Computed values

Within DFT-r2SCAN, trigonal F6MgSi in P-31c is found to have a ΔH_f of -3.6 eV atom⁻¹.
Within r2SCAN+rVV10 shifted to the HSE06 gap, orthorhombic C11H10Cl2N4OZn in Fdd2 is found to have a n (E ∥ a, λ = 589 nm) of 1.79, a refractive index n along [010] at λ = 589 nm of 1.76 and a refractive index at 589 nm for light polarized along c of 1.73.
Within DFT-r2SCAN, orthorhombic F3KMoO2 in Imma is found to have an atomic volume of 16 Å^3/atom.
Within DFT-r2SCAN, monoclinic Ag-Zn-Ga compound Ag3ZnGa7 in C2/m is found to have an electronic DOS at the Fermi energy of 0.31 per eV per atom.
trigonal sodium indium chloride Na3InCl6 in P-31c was studied in DFT-HSE06, where its computed smallest direct band-gap energy E_g,dir equals 5.40 eV and its computed electronic band gap E_g with SOC included equals 5.39 eV.
TiMn2GaC2 in P63/mmc was studied in DFT-r2SCAN, where its avg. Im ε_inter for λ from 800 to 2500 nm equals 26.
cubic Cr-Mn-Fe compound CrMn2Fe in Fm-3m was studied in DFT-r2SCAN, where its computed band gap equals 0.0 eV.
Within DFT-r2SCAN, cubic potassium lithium iridium fluoride K2LiIrF6 in Fm-3m is found to have a shortest Ir–F distance of 2.01 Å, a shortest Li–F distance of 2.02 Å and a shortest K–F distance of 2.85 Å.
Within r2SCAN+rVV10, Ba2SiSe4 in P21/c is found to have an EFG V_zz (Si) of -0.77 ×10²¹ V/m² and an electric field gradient asymmetry η at the silicon nucleus of 0.68.
Within DFT-r2SCAN, cubic Mo-Mn-Co compound MoMn2Co in Fm-3m is found to have a 400–700 nm absorption cross section per volume of a sphere in water in the small-particle limit of 7.6 μm²/μm³ and a 700–1350 nm absorption cross section per volume of a sphere in water in the small-particle limit of 2.5 μm²/μm³.
Within r2SCAN shifted to the HSE06 gap, monoclinic gallium vanadium oxide GaV3O9 in C2/c is found to have a refractive index n along [010] at λ = 589 nm of 2.07, a refractive index (589 nm, 12° from c) of 2.09 and a refractive index at 589 nm in a direction 47° from the a axis of 2.10.
rhombohedral palladium copper antimonide Pd2Cu2Sb in R-3m was studied in DFT-r2SCAN, where its average Pd Bader charge equals -0.39 e, its average Cu Bader charge equals 0.14 e and its average Sb Bader charge equals 0.49 e.
Within r2SCAN+rVV10, monoclinic CmBrCl2 in Pm is found to have a total magnetic moment of 0.00 μB per formula unit.
Within r2SCAN+rVV10, triclinic C8H10F3N3O4 in P1 is found to have an average C Bader charge of 0.97 e, an average H Bader charge of 0.33 e, an average O Bader charge of -1.27 e, an average N Bader charge of -1.31 e and an average F Bader charge of -0.68 e.
CoSeO3·H2O in P21/c was studied in r2SCAN+U+rVV10, where its electron effective mass equals 35.00 m₀.
Within r2SCAN+U, Cs2CrCl5·4H2O in C2/c is found to have an EFG V_zz (Cs) of -1.59 ×10²¹ V/m², an electric field gradient asymmetry η at the cesium nucleus of 0.32, an abs(C_Q) for Cs of 0.132 MHz, a highest ν_NQR(Cs) of 0.028 MHz, an EFG V_zz (Cr) of 1.12 ×10²¹ V/m² and an electric field gradient asymmetry η at the chromium nucleus of 0.88.
Within DFT-r2SCAN, orthorhombic Au-Zn-Sn compound Au2ZnSn in Pmmn is found to have a ΔH_f of -0.1 eV atom⁻¹.
Within DFT-r2SCAN, orthorhombic calcium magnesium silicide Ca3Mg4Si4 in Immm is found to have an EFG V_zz (Mg) of -0.56 ×10²¹ V/m², an electric field gradient asymmetry η at the magnesium nucleus of 0.40, an abs(C_Q) for Mg of 2.71 MHz and a highest ν_NQR(Mg) of 0.790 MHz.
monoclinic Ca-Rh-Zn-Ga compound Ca2Rh2Zn3Ga in Cm was studied in DFT-r2SCAN, where its EFG V_zz (Ga) equals -2.63 ×10²¹ V/m², its electric field gradient asymmetry η at the gallium nucleus equals 0.65, its abs(C_Q) for Ga equals 10.9 MHz and its highest ν_NQR(Ga) equals 5.82 MHz.
Within r2SCAN+U, MnZrNbO6 in P42nm is found to have a net magnetic moment μ of 0.0 μB per atom.
triclinic C8H10Cl3PTi in P-1 was studied in r2SCAN+rVV10, where its electron effective mass equals 21.00 m₀.
Within r2SCAN+rVV10, monoclinic sodium cerium bismuth selenide Na2CeBiSe4 in P2/m is found to have an EFG V_zz (Bi) of 3.31 ×10²¹ V/m², an electric field gradient asymmetry η at the bismuth nucleus of 0.52, an abs(C_Q) for Bi of 33.8 MHz and a highest ν_NQR(Bi) of 5.51 MHz.
Within r2SCAN+rVV10, Rb2CeThSe4 in P2/m is found to have an atomic volume of 32 Å^3/atom.
monoclinic barium strontium americium oxide BaSrAm2O6 in P21/m was studied in DFT-r2SCAN, where its number of electrons in occupied 5p states per Ba atom equals 5.9, its DOS-weighted average of E − E_VBM over occupied Ba 5p states equals -11.95 eV, its number of electrons in occupied 6d states per Am atom equals 1.4, its DOS-weighted average of E − E_VBM over occupied Am 6d states equals -3.78 eV, its number of electrons in occupied 5f states per Am atom equals 5.9 and its DOS-weighted average of E − E_VBM over occupied Am 5f states equals -1.32 eV.
orthorhombic Au-In-Sn-Bi compound Au4In2SnBi in Fmmm was studied in DFT-r2SCAN, where its average Bader volume of Au equals 26.2 Å³, its average Bader volume of In equals 19.8 Å³, its average Bader volume of Sn equals 20.6 Å³ and its average Bader volume of Bi equals 24.1 Å³.
Within DFT-r2SCAN, monoclinic yttrium copper silicide Y3Cu2Si4 in C2/m is found to have an avg. Im ε_inter for λ from 800 to 2500 nm of 23.
triclinic Cr7O24P6 in P-1 was studied in r2SCAN+U, where its average Cr Bader charge equals 1.80 e, its average P Bader charge equals 3.89 e and its average O Bader charge equals -1.50 e.
orthorhombic lutetium cobalt germanide LuCoGe in Pnma was studied in DFT-r2SCAN, where its ΔH_f equals -0.6 eV atom⁻¹.
Within DFT-r2SCAN, Ba2Pt7Zn12 in P-6 is found to have a Ba 5d partial density of states at the Fermi level per eV per Ba atom of 0.59, a Pt 5d partial density of states at the Fermi level per eV per Pt atom of 0.17 and a Zn 3d partial density of states at the Fermi level per eV per Zn atom of 0.007.
Within DFT-r2SCAN, Y6PSe5 in C2/m is found to have a number of electrons in occupied 4d states per Y atom of 2.2, a number of electrons in occupied 3p states per P atom of 3.8, a phosphorus 3p band centre (filled states only, Fermi level at zero) of -3.75 eV, a number of electrons in occupied 4p states per Se atom of 4.6 and a selenium 4p band centre (filled states only, Fermi level at zero) of -5.05 eV.
Within DFT-r2SCAN, hexagonal Sc-Zr-Al compound ScZr2Al6 in P6/mmm is found to have an electronic DOS at the Fermi energy of 0.34 per eV per atom.
Within DFT-r2SCAN, orthorhombic Sr-Al compound Sr3Al8 in Immm is found to have an average Sr Bader charge of 1.33 e and an average Al Bader charge of -0.50 e.